Crystal; Space group; Method; Heat of formation [eV per atom]
KNaMgTe2; I-4m2; r²SCAN+rVV10; -1.1
HfCeSr2O6; P2_1/c; r2SCAN; -3.5
Mn4La3CaO12; Pm; r²SCAN+U; -2.9
MnHgNa2Cl6; P2_1/c; r²SCAN+U; -1.5